Sr₂NiF₇ [No. 14]; r²SCAN+U; number of electrons in occupied 3d states per Ni atom 7.9; occupied Ni 3d band center relative to the valence band maximum -3.19 eV; number of electrons in occupied 2p states per F atom 5.7; occupied F 2p band center relative to the valence band maximum -2.35 eV
Ca₃Cu₂In₇ [No. 166]; r2SCAN; number of electrons in occupied 3d states per Cu atom 9.8; band center ε_3d − EF of occupied Cu states -3.22 eV; number of electrons in occupied 5s states per In atom 1.2; band center ε_5s − EF of occupied In states -5.67 eV; number of electrons in occupied 5p states per In atom 2.5; band center ε_5p − EF of occupied In states -2.96 eV